According to r2SCAN, Mo substituting for Ru at the Σ3 (112)[1-10] symmetric tilt grain boundary in RuAl with the CsCl structure (one solute atom per 0.87 nm²) (remark: not checked against measurements; the host has moments that may be an artifact) has a segregation energy from a substitutional site in bulk RuAl (negative if bound) (most stable site) of -0.69 eV.